Calculations on RbNaCdTe2 [C2] with HSE06 yield a computed Eg of 1.82 eV.
With GW (G0W0@r²SCAN), we obtain for ZnBr2 [I-42d] a computed Eg of 5.68 eV.
With GFN1-xTB (tight binding), we obtain for Si5Ge3C2 [Cm] (at 12 GPa) a computed Eg of 0.00 eV.
With r²SCAN+rVV10, we obtain for NiCuAl2 [No. 67] (constrained to the IrCuAl2 lattice) a computed Eg of 0.00 eV.
Calculations on CdSbO2F [P21/m] (+1% uniaxial strain along [010]) with LDA yield a computed Eg of 2.01 eV.
Calculations on Ti2Rh2Co2ZnAl [No. 42] with r²SCAN yield a computed Eg of 0.00 eV.
Calculations on SmPtGe [Cmcm] with HISS yield a computed Eg of 0.00 eV.
Calculations on Bi3AsTe6 [No. 160] with HSE06 yield a computed Eg of 0.60 eV.